DFT results

Within DFT (PBEsol), VNi3 (#166) (remark: doubtful: the average over energy may be far from the value at the Fermi level itself, and can even change the other way) is found to have an average DOS within approximately ±0.4 eV of the Fermi level of 1.111 states/eV per atom.
Nb6Cr5Ni (#71) was studied in rMS-RPBEl, where its average DOS within approximately ±0.4 eV of the Fermi level equals 0.921 states/eV per atom.
Within DFT (LDA), InCr4NiSe8 (F-43m) (+2.25% uniaxial strain along [001]) (remark: doubtful) is found to have an average DOS within approximately ±0.4 eV of the Fermi level of 0.481 states/eV per atom, a spin polarization near the Fermi level of 63.46 % and a maximum site-projected spin moment of 2.920 Bohr magnetons.
CrPt12 (#204) was studied in optB86b-vdW (remark: not the ground state), where its average DOS within approximately ±0.4 eV of the Fermi level equals 1.342 states/eV per atom, its spin polarization near the Fermi level equals 18.38 % and its maximum site-projected spin moment equals 1.403 Bohr magnetons.